First-principles data

[r2SCAN] melilite-type Pr2Be2GeO7: electron band mass = 0.55 mₑ
[r2SCAN] CaAl2Si6O16 (No. 1): electron band mass = 0.58 mₑ